[GGA-PBE] tetragonal AgPdMg2 in P4/mmm, under biaxial strain of +1.2% in the (110) plane (remark: without LO-TO splitting): ω_max(Γ) = 263 cm⁻¹
[SevenNet-l3i5 (machine-learned potential)] monoclinic PbSbS2Br in C2/m, -1% [100] uniaxial strain: ΔE vs. the undeformed cell = 0.275 meV per atom, tension-positive uniaxial stress = -0.294 GPa